Computed values

BHF2* → BF2* + H* on Rh(111)
functional: harmonic transition-state theory on optB88-vdW//rev-vdW-DF2
remark: the same calculation in rev-vdW-DF2 missed its lab check on barriers; no saddle, as the path falls straight to the products; a reactant or product has no intact minimum
log10 of the backward rate constant in s⁻¹ (300 °C, per site at unit coverages): 5.2